Simulation summary

Task: estimate the hybrid DFT (HSE06) result for NaCaTiTaO6 (P21) (wavelength: 365).
Answer: HSE06 refractive index at 365 nm 2.26 and birefringence at 365 nm from the HSE06 band structure 0.031